Relaxed structures from a DFT study of a Si dangling bond (backed by three O) near the interface of SiO2 on Si0.5Ge0.5(001) strained to Si

They can include metastable forms and reference structures, such as a clean host or a free molecule. Learned potentials proposed many of the starting structures, and made any amorphous part.

A reaction's end (Ge44H7O69SSi89, net moment 1 μB), relaxed in r2SCAN:
210
Lattice="10.8886 0 0 0 10.8886 0 0.5626 0.159 30.5215" pbc="T T T"
O 2.868 8.162 0.129
O 8.387 2.676 0.245
Si 4.406 4.151 0.636
Si 1.691 7.095 0.588
Si 3.943 9.319 0.624
Si 1.331 1.247 0.708
Si 9.153 9.111 0.738
Si 7.285 1.557 0.756
Si 9.46 3.788 0.833
Si 7.513 7.356 0.755
Si 2.798 5.395 1.863
Ge 5.628 8.228 1.94
Si 8.325 5.502 1.991
Ge 0.147 8.242 1.97
Si 2.822 10.881 2.002
Ge 5.733 2.811 2.055
Si 8.28 10.826 2.104
Ge 0.108 2.632 2.175
Ge 4.209 6.764 3.302
Ge 4.228 1.393 3.359
Si 1.537 4.083 3.394
Ge 9.721 6.797 3.429
Si 1.5 9.561 3.434
Si 7.035 4.17 3.476
Si 6.886 9.556 3.479
Ge 9.62 1.266 3.556
Si 2.884 8.177 4.742
Si 2.895 2.768 4.789
Ge 5.563 5.439 4.831
Si 8.313 8.197 4.794
Si 8.329 2.768 4.858
Ge 0.178 5.399 4.852
Ge 0.149 10.815 4.929
Ge 5.541 10.901 4.87
Ge 1.555 1.387 6.225
Ge 6.971 1.397 6.25
Si 4.202 4.086 6.238
Ge 1.577 6.819 6.215
Ge 6.981 6.829 6.224
Si 4.163 9.513 6.218
Si 9.672 4.069 6.261
Si 9.619 9.488 6.274
Si 2.878 5.425 7.644
Si 8.307 5.411 7.621
Ge 0.157 8.171 7.643
Ge 5.584 8.217 7.636
Si 2.846 10.855 7.627
Si 8.297 10.868 7.646
Ge 0.168 2.746 7.67
Ge 5.591 2.775 7.66
Ge 4.187 1.358 9.017
Ge 9.657 6.767 9.034
Si 1.518 9.53 9.05
Ge 9.643 1.35 9.069
Si 1.556 4.084 9.058
Si 6.992 4.098 9.063
Ge 4.213 6.811 9.062
Si 6.957 9.551 9.056
Si 2.896 2.746 10.45
Si 8.307 8.171 10.397
Si 8.313 2.757 10.476
Ge 5.611 5.421 10.477
Ge 11.041 5.384 10.458
Si 2.862 8.21 10.456
Ge 11.032 10.844 10.482
Ge 5.559 10.893 10.452
Si 9.604 9.48 11.821
Ge 1.57 1.359 11.859
Ge 6.921 1.404 11.878
Si 4.229 4.073 11.872
Si 9.671 4.067 11.89
Ge 1.548 6.781 11.851
Ge 7.016 6.817 11.874
Si 4.178 9.572 11.862
Ge 10.965 8.115 13.216
Ge 5.595 8.246 13.207
Si 8.226 10.804 13.177
Ge 11.078 2.727 13.272
Si 2.917 5.412 13.261
Si 8.35 5.417 13.293
Si 2.873 10.889 13.328
Ge 5.57 2.796 13.378
Ge 9.612 1.244 14.506
Ge 4.278 6.848 14.63
Si 1.465 9.441 14.559
Si 1.6 4.075 14.664
Si 7.03 4.146 14.749
Si 6.926 9.538 14.68
Ge 4.181 1.397 14.828
Ge 9.651 6.776 14.771
Si 10.942 10.717 15.866
Si 8.387 2.656 15.97
Si 2.809 8.165 15.97
Ge 11.135 5.379 16.107
Ge 5.826 5.706 16.128
Si 8.277 8.234 16.093
Si 3.031 2.991 16.229
Ge 5.628 10.889 16.181
O 1.089 0.891 16.563
Si 10.089 3.597 17.263
Si 7.328 1.165 17.427
Si 4.242 4.599 17.367
Si 1.838 6.58 17.403
Si 3.986 9.604 17.354
Si 9.452 9.75 17.384
Si 0.817 1.986 17.728
O 2.309 2.643 17.72
Ge 6.957 7.175 17.785
O 3.077 5.632 17.915
O 8.423 10.927 17.923
H 3.071 10.553 18.049
H 9.648 3.99 18.613
O 6.827 2.013 18.73
O 5.028 3.975 18.65
O 1.126 7.21 18.726
O 10.01 8.961 18.715
Si 5.341 8.547 18.881
O 0.361 1.156 19.043
Si 6.334 3.401 19.402
O 7.554 4.479 19.457
O 9.614 6.411 19.481
Si 10.655 7.667 19.463
Si 8.031 6.03 19.677
O 5.948 9.827 19.735
O 4.73 7.512 20.009
Si 10.947 1.198 20.629
O 5.857 3.085 20.896
O 9.353 1.128 20.973
O 11.067 8.125 20.96
O 0.673 2.582 21.156
Si 5.66 10.372 21.242
O 4.676 0.759 21.307
O 7.779 6.344 21.267
O 0.736 10.758 21.283
O 3.264 2.925 21.519
Si 4.554 7.632 21.619
Si 4.728 2.316 21.753
O 1.607 4.939 21.871
Si 10.969 9.419 21.927
O 7.068 10.844 21.853
O 3.029 7.248 21.99
O 4.955 9.147 22.045
Si 8.618 0.231 22.12
Si 1.786 3.32 22.055
O 9.392 9.699 22.191
O 5.498 6.596 22.411
Si 7.003 6.088 22.676
Si 2.337 6.037 22.807
O 7.023 4.524 23.122
O 5.216 2.529 23.285
O 0.821 9.122 23.329
O 8.754 0.992 23.531
O 1.499 2.818 23.561
O 3.484 5.212 23.599
O 1.344 6.627 23.929
O 7.591 6.95 23.918
Si 6.229 3.494 24.104
H 4.792 10.84 24.186
H 1.987 3.182 24.305
Si 0.625 7.972 24.448
O 9.962 7.65 24.615
Si 8.132 1.218 24.996
O 7.22 2.555 24.966
Si 3.947 5.123 25.134
O 5.378 4.386 25.157
Si 8.552 7.184 25.197
O 7.268 10.793 25.434
S 2.82 10.925 25.636
O 2.794 4.21 25.825
O 4.059 6.595 25.783
O 1.199 8.442 25.873
O 9.371 1.465 26.003
O 8.721 5.789 26.021
O 8.021 8.358 26.192
O 5.505 8.817 26.204
Si 6.941 9.549 26.426
H 3.666 0.496 26.574
O 0.771 2.755 26.681
Si 4.565 7.677 26.878
Si 2.072 9.368 26.867
Si 10.183 2.253 27.147
Si 2.066 3.602 27.13
O 9.35 3.604 27.519
Si 8.977 5.187 27.503
O 3.268 8.445 27.489
O 3.137 2.649 27.877
O 5.322 4.159 27.922
O 6.949 10.181 27.928
O 5.392 6.841 28.006
O 1.677 4.831 28.094
O 1.137 9.941 28.058
O 5.38 1.444 28.231
O 10.201 6.033 28.184
O 7.614 5.388 28.345
O 10.391 1.184 28.356
Si 4.602 2.834 28.532
Si 6.027 5.47 28.595
Si 6.181 0.24 28.991
Si 0.602 5.557 29.054
Si 11.059 10.767 29.063
O 9.944 9.756 29.682
O 1.396 6.762 29.786
H 7.769 7.286 29.847
O 5.121 10.219 29.816
O 7.252 0.954 29.96
O 4.485 3.119 30.121
O 10.94 4.478 30.115
O 5.749 5.408 30.199
H 2.469 2.326 30.251
O 0.998 0.34 30.367

A reaction's end (Ge44H7O69SSi89, net moment 1 μB), relaxed in r2SCAN:
210
Lattice="10.8886 0 0 0 10.8886 0 0.5626 0.159 30.5215" pbc="T T T"
O 2.859 8.151 0.132
O 8.376 2.658 0.256
Si 4.386 4.143 0.626
Si 1.683 7.08 0.583
Si 3.93 9.312 0.623
Si 1.302 1.228 0.703
Si 7.276 1.536 0.766
Si 9.443 3.777 0.839
Si 7.486 7.339 0.768
Si 9.111 9.101 0.764
Si 2.791 5.393 1.868
Ge 5.609 8.224 1.949
Ge 5.711 2.796 2.044
Si 8.305 5.488 1.998
Ge 0.128 8.228 1.957
Si 2.803 10.871 1.996
Si 8.264 10.819 2.134
Ge 0.104 2.632 2.174
Ge 4.196 6.759 3.309
Ge 4.209 1.383 3.355
Si 1.528 4.081 3.397
Ge 9.707 6.787 3.427
Si 1.483 9.547 3.426
Si 7.013 4.153 3.472
Si 6.865 9.548 3.493
Ge 9.618 1.264 3.56
Si 2.868 8.172 4.743
Si 2.884 2.762 4.788
Ge 5.551 5.43 4.832
Si 8.3 8.188 4.795
Si 8.317 2.762 4.856
Ge 0.165 5.394 4.852
Ge 0.142 10.805 4.928
Ge 5.52 10.897 4.874
Ge 1.546 1.379 6.224
Ge 6.958 1.391 6.247
Si 4.191 4.08 6.237
Ge 1.564 6.814 6.216
Ge 6.97 6.82 6.223
Si 4.147 9.507 6.221
Si 9.659 4.065 6.259
Si 9.608 9.482 6.272
Si 2.867 5.42 7.642
Si 8.297 5.407 7.622
Ge 0.146 8.168 7.643
Ge 5.574 8.212 7.633
Si 2.835 10.852 7.63
Si 8.287 10.864 7.644
Ge 0.158 2.741 7.665
Ge 5.583 2.772 7.658
Ge 4.18 1.356 9.016
Ge 9.648 6.765 9.033
Si 1.507 9.527 9.05
Ge 9.633 1.347 9.065
Si 1.546 4.08 9.054
Si 6.983 4.094 9.062
Ge 4.203 6.807 9.059
Si 6.947 9.547 9.053
Si 2.888 2.745 10.446
Si 8.299 8.17 10.395
Ge 5.553 10.892 10.448
Si 8.306 2.755 10.472
Ge 5.603 5.42 10.474
Ge 11.034 5.382 10.454
Si 2.855 8.209 10.452
Ge 11.023 10.843 10.479
Ge 1.541 6.779 11.846
Si 9.596 9.48 11.819
Ge 1.563 1.359 11.855
Ge 6.916 1.403 11.875
Si 4.223 4.072 11.868
Si 9.665 4.066 11.885
Ge 7.008 6.816 11.87
Si 4.171 9.572 11.857
Ge 10.96 8.116 13.211
Ge 5.59 8.249 13.201
Si 8.222 10.806 13.175
Ge 11.073 2.729 13.266
Si 2.912 5.414 13.256
Si 8.345 5.417 13.287
Si 2.867 10.89 13.323
Ge 5.565 2.796 13.373
Ge 9.61 1.247 14.503
Ge 4.273 6.852 14.623
Si 1.46 9.443 14.553
Si 1.595 4.077 14.657
Si 7.026 4.148 14.743
Si 6.92 9.541 14.675
Ge 4.177 1.397 14.822
Ge 9.647 6.777 14.764
Si 10.941 10.72 15.863
Si 8.383 2.659 15.966
Si 2.806 8.168 15.964
Ge 11.133 5.383 16.101
Ge 5.825 5.713 16.118
Si 8.275 8.238 16.083
Si 3.03 2.996 16.218
Ge 5.623 10.891 16.179
O 1.091 0.886 16.57
Si 10.089 3.6 17.255
Si 7.326 1.167 17.421
Si 4.242 4.604 17.353
Si 1.838 6.582 17.396
Si 3.981 9.603 17.353
Si 9.449 9.753 17.375
Si 0.82 1.993 17.722
O 2.311 2.651 17.711
Ge 6.958 7.181 17.775
O 3.078 5.635 17.91
O 8.422 10.93 17.918
H 3.069 10.551 18.053
O 5.032 3.976 18.632
H 9.66 3.99 18.61
O 6.828 2.013 18.727
O 1.129 7.213 18.72
O 10.012 8.966 18.705
Si 5.348 8.552 18.874
O 0.368 1.182 19.051
Si 6.343 3.412 19.381
O 7.565 4.486 19.424
O 9.617 6.419 19.476
Si 10.658 7.674 19.454
Si 8.033 6.037 19.662
O 5.957 9.847 19.714
O 4.76 7.531 20.027
Si 10.958 1.225 20.635
O 5.873 3.117 20.882
O 11.074 8.14 20.948
O 9.365 1.166 20.985
O 0.695 2.603 21.17
Si 5.672 10.409 21.209
O 4.679 0.792 21.286
O 7.77 6.338 21.252
O 0.738 10.777 21.285
O 3.281 2.966 21.515
Si 4.576 7.668 21.634
Si 4.746 2.351 21.739
O 7.07 10.886 21.831
O 1.613 4.973 21.898
Si 10.962 9.432 21.914
O 3.052 7.28 22.002
O 4.955 9.202 22.039
Si 8.623 0.252 22.113
Si 1.805 3.356 22.06
O 9.381 9.711 22.155
O 5.529 6.663 22.452
Si 7.028 6.113 22.683
Si 2.354 6.075 22.827
O 7.02 4.554 23.141
O 5.248 2.537 23.264
O 0.807 9.152 23.318
O 8.757 0.981 23.54
H 3.574 10.659 23.458
O 1.543 2.838 23.57
O 3.499 5.235 23.606
O 7.673 6.974 23.894
O 1.375 6.682 23.95
Si 6.235 3.505 24.109
H 1.983 3.278 24.308
Si 0.669 8.035 24.481
H 2.295 0.696 24.576
O 10.014 7.692 24.698
S 3.444 10.918 24.778
Si 8.117 1.209 25
O 7.235 2.566 24.961
Si 3.942 5.118 25.148
O 5.366 4.369 25.167
Si 8.586 7.207 25.211
O 7.225 10.794 25.414
O 2.766 4.205 25.807
O 4.055 6.579 25.813
O 1.287 8.549 25.863
O 9.353 1.432 26.017
O 8.722 5.801 26.023
O 8.008 8.371 26.189
O 5.487 8.811 26.19
Si 6.918 9.551 26.42
O 0.785 2.676 26.65
Si 4.562 7.672 26.899
Si 2.112 9.447 26.95
Si 10.182 2.227 27.145
Si 2.058 3.56 27.111
O 9.384 3.603 27.491
Si 8.984 5.182 27.498
O 3.278 8.428 27.53
O 3.145 2.615 27.836
O 5.304 4.161 27.919
O 6.935 10.179 27.92
O 5.424 6.842 28.008
O 1.64 4.769 28.086
O 1.049 9.863 28.129
O 10.201 6.03 28.186
O 5.408 1.459 28.258
O 7.62 5.35 28.344
O 10.377 1.179 28.372
Si 4.591 2.827 28.521
Si 6.032 5.457 28.595
Si 6.177 0.232 28.997
Si 0.595 5.531 29.051
Si 10.998 10.747 29.1
O 9.851 9.77 29.713
O 1.416 6.721 29.775
O 5.114 10.209 29.817
H 7.75 7.275 29.857
O 7.261 0.911 29.978
O 4.429 3.134 30.107
O 10.916 4.47 30.119
H 2.43 2.266 30.203
O 5.75 5.393 30.198
O 0.92 0.319 30.418

A reaction's end (Ge44H7O69SSi89, net moment 1 μB), relaxed in r2SCAN:
210
Lattice="10.8886 0 0 0 10.8886 0 0.5626 0.159 30.5215" pbc="T T T"
O 2.867 8.161 0.125
O 8.383 2.679 0.242
Si 4.408 4.159 0.642
Si 1.691 7.092 0.583
Si 3.942 9.32 0.618
Si 1.341 1.252 0.71
Si 7.52 7.362 0.746
Si 9.165 9.118 0.726
Si 7.288 1.554 0.756
Si 9.458 3.788 0.829
Si 2.798 5.399 1.867
Ge 5.632 8.23 1.932
Si 8.328 5.506 1.986
Ge 0.151 8.244 1.966
Si 2.826 10.88 2.003
Ge 5.737 2.813 2.054
Si 8.289 10.828 2.102
Ge 0.105 2.63 2.173
Ge 4.213 6.768 3.3
Ge 4.232 1.395 3.357
Si 1.537 4.082 3.392
Ge 9.724 6.799 3.425
Si 1.504 9.56 3.433
Si 7.04 4.171 3.474
Si 6.891 9.556 3.473
Ge 9.622 1.266 3.558
Si 2.889 8.179 4.741
Si 2.897 2.769 4.786
Ge 0.18 5.399 4.849
Ge 5.566 5.44 4.828
Si 8.315 8.197 4.79
Si 8.332 2.77 4.857
Ge 0.154 10.815 4.928
Ge 5.546 10.901 4.865
Ge 1.559 1.387 6.224
Ge 6.973 1.398 6.248
Si 4.205 4.087 6.234
Ge 1.581 6.819 6.212
Ge 6.984 6.83 6.221
Si 4.168 9.515 6.216
Si 9.676 4.071 6.26
Si 9.622 9.488 6.271
Si 2.881 5.426 7.641
Si 8.309 5.412 7.62
Ge 0.16 8.171 7.641
Ge 5.588 8.218 7.634
Si 2.85 10.856 7.626
Si 8.3 10.869 7.644
Ge 0.172 2.747 7.668
Ge 5.594 2.776 7.657
Ge 4.191 1.36 9.016
Ge 9.66 6.768 9.032
Si 1.522 9.53 9.047
Ge 9.646 1.351 9.067
Si 1.56 4.085 9.056
Si 6.994 4.098 9.06
Ge 4.215 6.812 9.06
Si 6.96 9.552 9.054
Si 2.899 2.747 10.448
Si 8.311 8.172 10.395
Si 8.316 2.757 10.473
Ge 5.614 5.422 10.474
Ge 11.044 5.385 10.457
Si 2.865 8.211 10.454
Ge 11.036 10.844 10.479
Ge 5.563 10.894 10.45
Si 9.607 9.481 11.82
Ge 1.574 1.36 11.856
Ge 6.925 1.404 11.878
Si 4.232 4.074 11.87
Si 9.674 4.067 11.887
Ge 1.55 6.782 11.85
Ge 7.019 6.817 11.871
Si 4.181 9.573 11.86
Ge 10.967 8.116 13.217
Ge 5.598 8.247 13.204
Si 8.231 10.805 13.176
Ge 11.082 2.728 13.268
Si 2.919 5.413 13.259
Si 8.353 5.417 13.29
Si 2.876 10.889 13.325
Ge 5.573 2.797 13.376
Ge 9.62 1.243 14.505
Ge 4.28 6.85 14.628
Si 1.469 9.444 14.559
Si 1.603 4.075 14.661
Si 7.034 4.147 14.746
Si 6.929 9.538 14.677
Ge 4.184 1.397 14.825
Ge 9.652 6.776 14.77
Si 10.945 10.715 15.87
Si 8.392 2.656 15.965
Si 2.813 8.167 15.97
Ge 11.138 5.379 16.104
Ge 5.827 5.706 16.124
Si 8.274 8.231 16.094
Si 3.032 2.991 16.226
Ge 5.633 10.89 16.177
O 1.088 0.882 16.583
Si 10.091 3.597 17.261
Si 7.334 1.164 17.419
Si 4.244 4.598 17.362
Si 1.841 6.579 17.4
Si 3.989 9.61 17.352
Si 9.452 9.745 17.383
Si 0.82 1.989 17.737
O 2.311 2.647 17.718
Ge 6.949 7.177 17.786
O 3.08 5.631 17.912
O 8.427 10.926 17.92
H 3.074 10.562 18.043
O 5.031 3.974 18.645
H 9.646 3.992 18.609
O 6.833 2.014 18.72
O 1.127 7.205 18.724
O 10.014 8.959 18.716
Si 5.333 8.55 18.885
O 0.371 1.179 19.066
Si 6.338 3.399 19.393
O 7.555 4.479 19.454
O 9.611 6.407 19.472
Si 10.655 7.66 19.46
Si 8.028 6.032 19.671
O 5.95 9.822 19.746
O 4.702 7.526 20.01
Si 10.946 1.188 20.648
O 5.864 3.073 20.885
O 9.349 1.115 20.981
O 11.065 8.107 20.96
O 0.672 2.554 21.223
O 4.672 0.752 21.32
O 7.773 6.355 21.259
Si 5.656 10.364 21.251
O 0.73 10.737 21.285
O 3.273 2.929 21.504
Si 4.536 7.633 21.623
Si 4.735 2.314 21.746
O 1.595 4.916 21.917
Si 10.96 9.399 21.928
O 7.059 10.838 21.874
O 3.014 7.239 22
Si 8.616 0.214 22.126
Si 1.806 3.301 22.085
O 4.944 9.145 22.06
O 9.38 9.678 22.18
O 5.486 6.588 22.396
Si 6.994 6.09 22.665
Si 2.33 6.031 22.831
O 7.022 4.526 23.102
O 5.229 2.527 23.275
O 0.806 9.112 23.335
O 8.772 0.964 23.542
O 1.595 2.778 23.602
O 3.484 5.212 23.617
O 7.567 6.955 23.912
O 1.34 6.625 23.952
Si 6.237 3.499 24.095
H 2.053 3.221 24.325
Si 0.607 7.967 24.46
O 9.94 7.646 24.598
O 7.251 2.574 24.943
Si 8.128 1.217 24.995
O 5.4 4.403 25.149
Si 3.958 5.116 25.149
Si 8.529 7.197 25.189
H 1.942 0.574 25.273
O 7.227 10.812 25.419
S 3.063 10.815 25.641
H 4.466 1.789 25.709
O 2.808 4.194 25.836
O 4.06 6.588 25.798
O 1.149 8.431 25.901
O 9.362 1.452 26.015
O 8.7 5.811 26.025
O 7.996 8.38 26.172
O 5.475 8.834 26.202
Si 6.914 9.568 26.418
O 0.78 2.715 26.663
Si 2.07 9.37 26.844
Si 4.556 7.679 26.886
Si 10.176 2.26 27.147
Si 2.055 3.592 27.133
O 9.367 3.627 27.495
Si 8.962 5.203 27.503
O 3.247 8.437 27.482
O 3.1 2.661 27.931
O 5.276 4.183 27.923
O 6.937 10.194 27.919
O 5.395 6.862 28.015
O 1.125 10.023 27.982
O 1.621 4.84 28.051
O 10.168 6.057 28.206
O 5.397 1.475 28.261
O 7.594 5.369 28.341
O 10.37 1.216 28.379
Si 4.584 2.842 28.539
Si 6.009 5.476 28.599
Si 6.175 0.25 28.993
Si 0.582 5.565 29.048
Si 11.066 10.793 29.048
O 9.975 9.759 29.671
O 1.399 6.756 29.779
H 7.775 7.285 29.839
O 5.116 10.22 29.81
O 7.263 0.928 29.971
O 4.487 3.131 30.132
O 10.938 4.478 30.111
O 5.744 5.421 30.204
O 1.029 0.348 30.341
H 2.484 2.351 30.279

A reaction's end (Ge44H7O69SSi89, net moment 1 μB), relaxed in HSE06:
210
Lattice="10.8886 0 0 0 10.8886 0 0.5626 0.159 30.5215" pbc="T T T"
O 2.865 8.146 0.151
O 8.371 2.662 0.277
Si 4.392 4.154 0.632
Si 1.691 7.077 0.597
Si 3.934 9.307 0.639
Si 1.31 1.212 0.708
Si 7.276 1.537 0.777
Si 7.499 7.339 0.79
Si 9.121 9.106 0.776
Si 9.441 3.776 0.855
Si 2.802 5.398 1.881
Si 8.308 5.486 2.018
Ge 0.132 8.226 1.968
Ge 5.617 8.22 1.96
Si 2.798 10.857 2.012
Ge 5.707 2.795 2.052
Si 8.265 10.82 2.141
Ge 0.113 2.624 2.175
Ge 4.201 6.761 3.322
Ge 4.205 1.38 3.36
Si 1.536 4.078 3.398
Ge 9.71 6.787 3.438
Si 1.484 9.539 3.442
Si 7.011 4.151 3.481
Si 6.87 9.548 3.5
Ge 9.621 1.264 3.565
Si 2.885 2.761 4.793
Ge 5.552 5.429 4.84
Si 2.872 8.17 4.753
Si 8.303 8.189 4.8
Si 8.318 2.761 4.859
Ge 0.172 5.389 4.854
Ge 0.141 10.803 4.935
Ge 5.52 10.896 4.877
Ge 1.547 1.378 6.228
Ge 6.961 1.389 6.249
Si 4.189 4.079 6.242
Ge 1.568 6.808 6.221
Ge 6.973 6.819 6.228
Si 4.147 9.507 6.225
Si 9.66 4.064 6.259
Si 9.606 9.481 6.277
Si 2.869 5.417 7.646
Si 8.3 5.404 7.621
Ge 0.147 8.165 7.641
Ge 5.574 8.212 7.634
Si 2.836 10.849 7.631
Si 8.286 10.861 7.645
Ge 0.157 2.74 7.665
Ge 5.585 2.771 7.657
Ge 4.181 1.355 9.014
Ge 9.648 6.763 9.031
Si 1.508 9.525 9.046
Ge 9.631 1.346 9.065
Si 1.547 4.078 9.054
Si 6.985 4.093 9.059
Ge 4.203 6.807 9.06
Si 6.948 9.546 9.053
Si 2.888 2.744 10.442
Si 2.852 8.209 10.449
Si 8.299 8.169 10.39
Ge 5.554 10.892 10.446
Si 8.304 2.754 10.47
Ge 5.605 5.418 10.468
Ge 11.035 5.382 10.452
Ge 11.023 10.841 10.474
Ge 1.564 1.355 11.848
Ge 1.541 6.78 11.845
Si 9.594 9.478 11.811
Si 4.166 9.574 11.85
Ge 6.915 1.403 11.875
Si 4.221 4.071 11.86
Si 9.662 4.067 11.877
Ge 7.008 6.815 11.864
Si 2.915 5.412 13.247
Ge 10.957 8.118 13.207
Ge 5.585 8.248 13.189
Si 8.223 10.8 13.167
Ge 11.071 2.729 13.252
Si 8.343 5.415 13.278
Si 2.866 10.887 13.316
Ge 5.559 2.796 13.367
Ge 9.612 1.246 14.491
Si 1.594 4.075 14.639
Ge 4.27 6.852 14.614
Si 1.461 9.446 14.55
Si 7.022 4.149 14.73
Si 6.915 9.538 14.662
Ge 4.171 1.395 14.817
Ge 9.64 6.777 14.754
Si 8.379 2.658 15.943
Si 10.937 10.719 15.855
Si 2.804 8.166 15.957
Ge 11.133 5.382 16.075
Ge 5.824 5.715 16.106
Si 8.259 8.232 16.071
Si 3.017 2.995 16.206
Ge 5.622 10.887 16.166
O 1.077 0.869 16.591
Si 10.082 3.602 17.225
Si 4.234 4.601 17.335
Si 3.983 9.6 17.345
Si 9.436 9.747 17.35
Si 7.326 1.168 17.4
Si 1.834 6.576 17.38
Si 0.807 2 17.716
O 2.296 2.655 17.692
Ge 6.951 7.175 17.772
O 3.074 5.633 17.89
O 8.42 10.931 17.89
H 3.073 10.549 18.041
O 5.033 3.973 18.606
H 9.643 4.008 18.571
O 6.829 2.021 18.699
O 1.114 7.203 18.697
O 10.003 8.952 18.669
Si 5.343 8.551 18.872
O 0.352 1.226 19.061
Si 6.338 3.411 19.361
O 7.559 4.484 19.416
Si 10.651 7.674 19.433
O 9.609 6.421 19.475
Si 8.03 6.03 19.661
O 5.949 9.844 19.708
O 4.757 7.535 20.027
Si 10.947 1.244 20.643
O 5.857 3.113 20.856
O 11.073 8.158 20.916
O 9.359 1.181 21.001
O 0.686 2.611 21.196
Si 5.668 10.409 21.2
O 4.678 0.791 21.274
O 7.77 6.324 21.25
O 0.729 10.789 21.27
O 3.273 2.959 21.513
Si 4.58 7.673 21.632
Si 4.74 2.349 21.722
O 7.068 10.88 21.82
O 1.619 4.973 21.914
Si 10.957 9.441 21.89
O 3.061 7.275 22.001
O 4.946 9.208 22.031
Si 8.617 0.249 22.111
Si 1.807 3.356 22.073
O 9.378 9.713 22.131
O 5.544 6.685 22.452
Si 7.033 6.116 22.684
Si 2.356 6.082 22.833
O 7.002 4.561 23.145
O 5.247 2.537 23.243
O 0.799 9.157 23.293
O 8.746 0.952 23.549
H 3.639 10.569 23.511
O 1.56 2.837 23.582
O 3.496 5.252 23.621
O 1.37 6.699 23.94
O 7.693 6.965 23.892
Si 6.223 3.499 24.1
H 1.976 3.294 24.319
H 2.341 0.688 24.54
Si 0.668 8.053 24.467
O 10.017 7.714 24.704
S 3.481 10.918 24.803
O 7.228 2.559 24.94
Si 8.111 1.208 25.002
O 5.345 4.34 25.166
Si 3.938 5.116 25.158
Si 8.594 7.217 25.212
O 7.222 10.804 25.441
O 2.751 4.221 25.818
O 4.077 6.569 25.825
O 1.299 8.58 25.834
O 9.349 1.453 26.009
O 8.744 5.82 26.032
O 8.004 8.379 26.182
O 5.489 8.809 26.213
Si 6.916 9.555 26.436
O 0.786 2.679 26.667
Si 4.561 7.668 26.912
Si 2.113 9.457 26.943
Si 10.179 2.233 27.146
Si 2.055 3.567 27.122
O 9.387 3.613 27.491
Si 8.992 5.191 27.503
O 3.266 8.421 27.52
O 3.153 2.632 27.838
O 5.325 4.158 27.93
O 6.924 10.18 27.935
O 5.414 6.839 28.025
O 1.634 4.764 28.104
O 1.033 9.86 28.11
O 10.206 6.031 28.201
O 5.4 1.462 28.287
O 7.624 5.368 28.338
O 10.365 1.171 28.36
Si 4.595 2.837 28.532
Si 6.04 5.46 28.602
Si 6.173 0.234 29.015
Si 0.595 5.529 29.069
Si 10.996 10.745 29.09
O 9.861 9.772 29.727
O 1.424 6.709 29.797
O 5.118 10.213 29.843
H 7.771 7.263 29.881
O 7.259 0.913 29.992
O 4.418 3.16 30.11
O 10.907 4.479 30.138
H 2.479 2.246 30.231
O 5.768 5.392 30.205
O 0.934 0.326 30.393
